{"formula": "the reaction Zr(N(CH3)2)2* + H* → Zr(N(CH3)2)* + HN(CH3)2* on Si-terminated ZrSi2(021) (axes c < a < b)", "xc": "rev-vdW-DF2", "remark": "the saddle is only one stage's, and another may be higher; DFT didn't follow the whole path", "transition-state Zr–N bond length for the bond being broken [Å]": 2.29, "length of the forming N-H bond in the transition state [Å]": 1.50, "magnitude of the imaginary frequency at the transition state in the rigid-slab approximation [cm⁻¹]": 899, "net QTAIM charge on the adsorbate in the transition state [e]": 0.52, "zero-point energy correction to the forward activation energy [eV]": -0.04}